Simulation summary

Calculations on a Si dangling bond (backed by two O and one Si) near the interface of SiO2 on Si(110) (1.4 Å into the amorphous SiO2 from interface 1, total charge 0, reaction: among the atoms of Si• + H2S, a step that breaks S-H and forms Si-H) with HSE06 (remark: one path at one site in one model; the products have a lower arrangement; not checked against measurements) yield an energy of the final state relative to the neutral dangling bond alone and H2S in the gas of 0.67 eV.